LAK ΔSCF on r²SCAN geometries gives a Zn atom (with a share of the trapped electrons; neighbours O at 2.05, 2.07 and 2.09 Å; nearest metal Ga at 2.49 Å; 3.54 Å from the defect) at an O vacancy (charge 0; the missing O was bonded to 2 Ga and 1 Zn; nearest metals Ga at 2.3 Å, Zn at 2.7 Å, Ga at 3.1 Å, Ga at 3.2 Å and Zn at 3.5 Å) in amorphous-phase InGaZnO4 (remark: not checked against measurements; a learned potential made the glass; includes a lasting rearrangement of the glass) a core-level Zn 2p binding-energy shift (relative to its element's mean in the defect-free film) of 0.10 eV. HSE06 ΔSCF on r²SCAN geometries predicts that a Zn atom (with a share of the trapped electrons; neighbours O at 1.93, 2.05 and 2.25 Å; nearest metal Ga at 2.41 Å; 4.02 Å from the defect) at interstitial H (charge -1; as a hydroxyl; nearest metals Zn at 2.3 Å, Zn at 2.3 Å, Ga at 2.5 Å, Ga at 2.8 Å and In at 3.0 Å) in amorphous In-Ga-Zn oxide (In:Ga:Zn = 1:1:2) (remark: not checked against measurements; a learned potential made the glass; metals trap two of the electrons, and in HSE06 such forms are almost never as stable as charge +1; without the cell's charged background, about 0.2 eV higher per unit of positive charge) has a core-level Zn 2p binding-energy shift (relative to its element's mean in the defect-free film) of 0.26 eV.